Calculated properties

[DFT-HSE06] SiO2/Si(001) under 1.5% biaxial compressive strain, Si atom (bonded to 3 Si at 2.30 to 2.33 Å; 0.0 Å from the defect's centre; 1.0 Å into the Si from the interface) at a Si dangling bond (backed by three Si, a model of the Pb1 centre) (charge 0; spin moment 1 μB; 1.0 Å into the Si from the interface) in a stack (remark: one small model of the interface): Si IAO charge (ground state) = -0.11 e
[optB88-vdW//rev-vdW-DF2] an adlayer of atomic N on Ni/Si-terminated NiSi(111), 1.16 nm² cell (remark: not checked against measurements; the surface itself rearranges; at best metastable in rev-vdW-DF2; lies above a mixture of thinner and denser layers in rev-vdW-DF2; may be far too high, as forms that rebuild the surface were set aside): adsorbate formation energy averaged over the layer, 13.0 nm⁻², with the chemical potential set by N2(g) = -0.53 eV
[transition-state theory on r²SCAN+rVV10] clean W(110), reaction Mo(NtBu)2(NMe2)2 → Mo(NtBu)2(NMe2)* + NMe2* (Mo(NtBu)2(NMe2)2 = bis(tert-butylimido)bis(dimethylamido)molybdenum) at a full inhibitor layer of trimethoxy(propyl)silane (bound by Si(nPr)(OMe)3 → SiC5H13O2* + CH2O* + ½ H2; 2.0 per nm²), at a gas pressure of 10 Pa, in a 1.48 nm² simulation cell (remark: not checked against measurements; a product has no bond to the surface, and might desorb; the inhibitors move aside, over an unknown barrier; with estimated vibrations): log10 of net reaction events per site per second at 150 °C, disregarding competing reactions = -36.6, log10 of net reaction events per site per second at 250 °C, disregarding competing reactions = -30.9, log10 of net reaction events per site per second at 350 °C, disregarding competing reactions = -27.0
[r²SCAN + defect scattering theory] cubic ruthenium aluminide (space group Pm-3m), Cl-on-Ru substitution (remark: not checked against measurements): Δρ0/c in the dilute limit = 12.5 μΩ cm per at.%
[HSE06 on r²SCAN geometries] non-crystalline In–Ga–Zn oxide with [In]:[Ga]:[Zn] = 10:1:1, In atom (with a share of the trapped electrons; neighbours O at 2.14, 2.14, 2.15 and 2.16 Å; nearest metal In at 3.13 Å; 1.84 Å from the defect) at an O vacancy (charge 0; the missing O was bonded to 3 In; nearest metals In at 1.8 Å, In at 2.3 Å, In at 2.3 Å, In at 3.1 Å and In at 3.6 Å) (remark: such values missed their lab check, which had only other elements; a learned potential made the glass; it may ionize in a larger cell): ¹¹⁵In NMR quadrupolar coupling parameter C_Q = 247 MHz, asymmetry parameter η of the electric field gradient tensor = 0.64
[rev-vdW-DF2//r²SCAN+rVV10] N2O adsorbed on α-cristobalite SiO2(101) with 2.4 –OSi(CH3)3 and 2.4 –OH per nm², coverage 0.61 per nm², reacted: CH3N2O (with CH3 from the surface, on Si) (remark: not checked against measurements; one of several forms of this termination; other products may be lower): energy of reactive adsorption from the gas phase, negative for exothermic adsorption = -0.58 eV
[DFT-HSE06] wurtzite AlN (space group P63mc), C on N's site, net spin 0 μB at charge +5 and 1 μB at charge +4, in a metastable form at charge +4 (remark: it has rearranged away from the named sites; an unsure charge correction; such values missed their lab check): PL band width W(0 K) for electron capture by the +5 state = 0.50 eV
[transition-state theory on r²SCAN+rVV10] adsorbate-free Si(001)-(2×1), reaction Si2H6(g) → Si2H5* + H* (dissociative adsorption) at the two atoms of one dimer (bare Si and bare Si), periodic surface cell, 2.36 nm² (remark: this method missed its lab check on barriers): log10 of the gas-surface reaction rate in s⁻¹ per free site at a reactant gas pressure of 1 Torr and 400 °C = 4.1, log10 of the gas-surface reaction rate in s⁻¹ per free site at a reactant gas pressure of 1 Torr and 600 °C = 3.5, log10 of the gas-surface reaction rate in s⁻¹ per free site at a reactant gas pressure of 1 Torr and 800 °C = 3.1, log10 of the gas-surface reaction rate in s⁻¹ per free site at a reactant gas pressure of 1 Torr and 1000 °C = 2.9, log10[k(400 °C)/s⁻¹], starting from the adsorbed state = 10.5, log10[k(600 °C)/s⁻¹], starting from the adsorbed state = 10.8
[TASK] Heusler AlCu2Hf (space group Fm-3m) (remark: not checked against measurements): specific Sharvin conductance, (001) plane = 0.584 ×10¹⁵ S/m², specific Sharvin conductance, (110) plane = 0.625 ×10¹⁵ S/m², specific Sharvin conductance, (111) plane = 0.671 ×10¹⁵ S/m², ballistic conductance per area, mean over all planes = 0.632 ×10¹⁵ S/m²
[r²SCAN+rVV10] TiN(100) (clean surface), reaction [C4H9O3P]H* + HfCl4 → [C4H9O3P]HfCl3* + HCl at a full inhibitor layer of butylphosphonic acid (bound by BuPO3H2 → PC4H10O3* + ½ H2; 5.6 per nm²), less one molecule per cell,, simulation cell cross-section 1.78 nm² (remark: not checked against measurements; the separated products may be too high): overall energy change of reaction from isolated reactants to isolated products = 0.97 eV
[rev-vdW-DF2] CuAl2 (space group I4/mcm), (110) surface, outer planes as cut: Al/Cu2/Al/Al2 at depths of 0.0/0.8/1.6/2.9 Å, axes: 6.0 × 6.0 × 4.9 Å (remark: not checked against measurements): workfunction = 4.5 eV
[DFT-r2SCAN] In2O3 in the amorphous phase, O atom (bonded to 4 In; 3.27 Å from the defect) at an O vacancy holding one H (charge +1; as H on metal; the missing O was bonded to 3 In; nearest metals In at 1.9 Å, In at 2.0 Å, In at 2.9 Å, In at 3.6 Å and In at 3.7 Å) (remark: such values missed their lab check; a learned potential made the glass; the sign means little, as η is near 1): NQCC C_Q for ¹⁷O = 1.86 MHz, asymmetry parameter η of the electric field gradient tensor = 1
[RPBE//r²SCAN+rVV10] GaN(10-10) clean surface, reaction Mg(C5H5)2(g) → MgC5H5* + C5H5* (dissociative adsorption; MgC5H5 goes to the N atom and C5H5 to the Ga atom) at two top atoms that surface each other across a trough (bare Ga and bare N), periodic surface cell, 1.32 nm² (remark: r2SCAN+rVV10 missed its lab check on barriers; a higher saddle may lie on the way; a lower path may exist; crowded by its periodic images; the saddle covers only a later part of the step): activation barrier from the start of the path = 0.42 eV, ETS − E(separated reactants) = -0.38 eV, reverse activation energy = 0.04 eV
[RPBE//r²SCAN+rVV10] H:In0.5Ga0.5P(001)-2×2, reaction Al(CH3)3(g) + H* → Al(CH3)2* + CH4(g) (exchange with a surface group; the molecule's C atom bonds to the surface group's H atom, and the rest of the molecule stays on the surface) at a surface P atom, a single H on every dimer, surface cell of 1.28 nm² (remark: not checked against measurements; one random arrangement of the alloy): adsorption energy before reaction (negative if bound) = -0.13 eV, reaction energy after desorption of the gaseous product, relative to the separated reactants = -0.53 eV, reaction energy excluding product desorption (separated reactants to adsorbed products) = -0.36 eV, energy of desorption of the gaseous product = -0.17 eV
[LAK with a full core hole on r²SCAN geometries] non-crystalline In–Ga–Zn oxide with [In]:[Ga]:[Zn] = 1:3:6, O atom (of a hydroxyl; neighbours Ga at 1.89 Å (which has 4 O), Zn at 2.00 Å (4 O); H at 0.969 Å; 0.97 Å from the defect) at interstitial H (charge +1; as a hydroxyl; nearest metals Ga at 2.4 Å, Zn at 2.4 Å, Ga at 2.6 Å, In at 2.9 Å and Ga at 3.1 Å), broadening width 1 eV, energies corrected to reproduce the experimental peak in ZnO (remark: such values missed their lab check; a learned potential made the glass): O K-edge absorption onset at a cross section of 0.25 Mb = 533.86 eV, O K-edge absorption centroid position in the 528–548 eV window = 539.41 eV, O K-edge XANES peak energy (peak 1 of 2) = 536.4 eV, O K-edge absorption peak energy (2nd of 2 peaks) = 539.6 eV
[scalar-relativistic PBE0] neutral Si atom interacting with a neutral Zr atom in vacuum, head-on impact, CM-frame energies, lowest electronic state obtained (remark: not checked against measurements): classical turning point at 1000 eV = 0.517 angstrom, classical turning point at 3000 eV = 0.3429 angstrom
[ωB97M-V//r²SCAN+rVV10] bulk crystalline InF3 (space group R-3c), etch reaction InF3(s) + Hacac(g) → InF2(acac)(g) + HF(g) (remark: only r2SCAN+rVV10 has a lab check's verdict): energy change of the overall reaction per etched atom = 2.51 eV
[DFT-r2SCAN] Si substituting for Al at the coincidence interface of Al3Sc(111) with O-terminated α-quartz SiO2(0001), substituting on the most open Al site, one solute atom per 0.87 nm², matched at 3:4 surface cells, rotated by 30°, SiO2 strained by 1.7% and 1.7% (remark: not checked against measurements; an idealized interface, with no sites tried inside the SiO2; the partner has distorted; a lower structure may exist): E_seg vs. substitutional solute in bulk Al3Sc (E_seg < 0: segregation favored) = -0.33 eV
[r²SCAN+rVV10] MgSiO3 glass, reaction Si-O + NH3 → Si-NH2 + H-O of one molecule with one Si-O bond, at one 1.56 Å bond picked for a low transition state and for a low product, with the attacked Si bonded to 4 O, and the leaving O to 1 Si and 1 Mg at an angle of 135° to the bond (remark: a learned potential made the glass; other bonds change too; the attacked bond doesn't fully break; a higher saddle may lie on the way): ZPE of the transition state minus that of the free gas and the empty glass = 0.06 eV
[transition-state theory on ωB97M-V//r²SCAN+rVV10 with a CCSD(T) cluster correction] otherwise H-covered Ge (001)-2×1 surface with −1.5% in-plane lattice strain, reaction Cl* + H* → HCl(g) (recombinative desorption; both atoms leave one Ge atom) with both atoms from the first of two neighbouring top atoms that aren't dimerised (GeH-Cl and GeH-H), periodic surface cell, 2.48 nm² (remark: r2SCAN+rVV10 missed its lab check on barriers): log10 of the rate constant in s⁻¹ at 300 °C = -4.6, log10 of the rate constant in s⁻¹ at 400 °C = -1.8, log10 of the rate constant in s⁻¹ at 500 °C = 0.2
[ωB97M-V//r²SCAN+rVV10] amorphous Al2O3 with 7.2 OH per nm², reaction [C3H7O]* + Mo(CO)6 → [C3H7O]Mo(CO)5* + CO at a full inhibitor layer of isopropanol (bound by iPrOH + OH* → C3H7O* + H2O; 3.6 per nm²), less one molecule per cell,, 1.11 nm² cell (remark: not checked against measurements; one patch of a glass that a learned potential made; the slab has a lower form): energy of the transition state with respect to the separated reactants = 0.54 eV, activation energy Ea referenced to the adsorbed state = 1.32 eV, reaction energy with the products still adsorbed, referenced to the separated reactants = 0.13 eV, overall energy change of reaction from isolated reactants to isolated products = 0.14 eV
[HSE06-D3(BJ)//r²SCAN+rVV10] otherwise clean Si0.5Ge0.5(001)-(2×1) coherently strained to Si (−2.0% strain), reaction SiH2Cl* → SiHCl* + H* (decomposition of an adsorbed fragment; the group's H moves to a surface Si atom that is two bonds from its site, and its Si atom bonds to a surface Ge atom that is two bonds from its site) at the two atoms of one dimer (Si-SiH2Cl and Si-Cl), periodic surface cell, 2.36 nm² (remark: not checked against measurements; one random arrangement of the alloy): reaction energy to the product, at the best site found = -0.59 eV
[transition-state theory on RPBE with r²SCAN+rVV10's prefactor] isolated Mo adatom at the A-type step (square microfacet) of Cu(111) (remark: the same calculation in r2SCAN+rVV10 missed its lab check on barriers; the adatom is metastable, as it's lower once it enters or rearranges the surface; only a scale, as the barrier is under 3 kT): single-path rate of terrace migration by hopping at 25 °C = 2.5e+11 s⁻¹, single-path rate of terrace migration by hopping at 100 °C = 3.3e+11 s⁻¹, single-path rate of terrace migration by hopping at 250 °C = 4.6e+11 s⁻¹, single-path rate of terrace migration by hopping at 400 °C = 5.6e+11 s⁻¹
[DFT-r2SCAN] lithium- and tantalum-codoped wurtzite GaN, with 12.5% and 12.5% of cation sites occupied, respectively, cell and ions relaxed to zero stress, single Ga36Li6Ta6N48 SQS cell (remark: not checked against measurements): piezoelectrically stiffened longitudinal sound velocity along the c axis = 5.87 km s⁻¹
[HSE06 on r²SCAN+rVV10 geometries] wurtzite Al0.75Sc0.25N with La on 2.08% of the cation sites, stress-free, one quasi-random Al35Sc12LaN48 cell (remark: this method missed its lab check): theoretical band gap Eg (counting any defect levels) = 4.5 eV
[DFT-HSE06] polar orthorhombic (Pca21) Hf0.5Zr0.5O2 with Al on 3.12% of the cation sites and Ta on 3.12% of the cation sites, stress-free, one quasi-random Hf15Zr15AlTaO64 cell: εr^S (static, mean) = 23.3, static dielectric constant for E ∥ a (long axis), clamped cell = 19.7, ε22^S (static) = 25.4, clamped static relative permittivity along the polar axis c = 24.9
[CCSD(T)//ωB97X-D3(BJ)] the gas-phase dissociation SiHMe2 → SiMe2 + H (remark: not checked against measurements): energy required to break the bond at T = 0 K = 2.78 eV
[DFT-r2SCAN] non-crystalline In–Ga–Zn oxide with [In]:[Ga]:[Zn] = 3:1:2, O atom (neighbours Zn at 2.08 Å (which has 4 O), In at 2.17 Å (5 O), In at 2.25 Å (6 O), In at 2.27 Å (6 O); 2.4 Å from the defect) at interstitial H (charge 0; as H on metal; nearest metals In at 2.4 Å, Zn at 2.7 Å, Zn at 2.8 Å, Zn at 3.0 Å and In at 3.1 Å) (remark: a learned potential made the glass; the structure isn't a minimum in HSE06; this form is never the stable one in HSE06): s contribution to the local spin moment in the PAW sphere = 0.003 electrons, np↑ − np↓ within the atomic PAW sphere = 0.065 electrons
[ωB97M-V/SMD//B3LYP-D4] aqueous HF + SiF3(OSi(OSiH3)3) reaction that gives SiF4 + Si(OH)(OSiH3)3, purely implicit solvation in pure water, undissociated molecules at 1 M (remark: checked against only a few measurements; the continuum hydrates HF too weakly): reaction free energy at 25 °C = -16.5 kJ/mol, electronic reaction energy ΔE = -4.5 kJ/mol
[DFT-r2SCAN] cubic rhodium (space group Fm-3m), unsupported (100) film with a thickness of 1.33 nm, made, conduction along [001] at 300 K, 7 atomic planes thick (remark: not checked against measurements): width-normalized ballistic conductance = 31.2 G₀/nm, ballistic electrical conductance divided by cross-section area = 1.82 ×10¹⁵ S/m², specific ballistic conductance (G/A) divided by its bulk value = 0.765, relative conductivity σ/σ_bulk (constant-τ approximation, same τ for both) = 0.593
[ωB97M-V//ωB97X-D3(BJ)] PBr⁺ + Br dissociation pathway of isolated PBr2⁺ (remark: not checked against measurements): energy change on dissociation at 0 K = 3.16 eV
[PBE0-D3(BJ)//ωB97X-D3(BJ)] H⁻ formation from gaseous CH2Br2 by electron-induced ion-pair dissociation, leaving CHBr2⁺ (remark: not checked against measurements): Eth (thermochemical, 0 K) = 11.49 eV